* monoclinic zirconium oxide (P2$_{1}$/c), N–Si defect pair (N$_\text{O}$–Si$_\text{Zr}$), charge state 0, total spin 1/2, O site with CN = 4 (avg. O–Zr 2.21 Å), point group ≈ C1: PBEsol on HSE06 geometries (remark: this charge is never the stable one) total nitrogen spin population 0.69 electrons, total oxygen spin population 0.29 electrons, total silicon spin population 0.00 electrons, total zirconium spin population 0.02 electrons
* beta-silicon nitride, Nb substitutional on Si (Nb$_\text{Si}$), charge state -1, S = 1, approximately Cs symmetry: PBEsol on HSE06 geometries total nitrogen spin population 0.50 electrons, total niobium spin population 1.24 electrons, total silicon spin population 0.27 electrons
* sinoite (disilicon dinitride oxide), Sc substitutional on Si (Sc$_\text{Si}$), spin-1/2 center with charge 0 and roughly C1 symmetry: PBEsol on HSE06 geometries total nitrogen spin population 0.88 electrons, total oxygen spin population 0.12 electrons, total scandium spin population -0.01 electrons, total silicon spin population 0.01 electrons